Within r2SCAN+rVV10, a surface Al atom (bonded to 3 N, and to C of the adsorbate; 0.1 Å above the adsorbate-free surface's top heavy atom) beside the adsorbed product of the step ZnEt2 → ZnEt* + Et* on clean (10-10) surface of AlN (surface coverage 1.08 nm⁻²) (remark: the product may have lower forms) is found to have a minimum bond distance r_min(Al–N) of 1.90 Å, a distance from Al to its farthest bonded N neighbor of 1.91 Å and an Al–C(ads) bond length of 2.01 Å.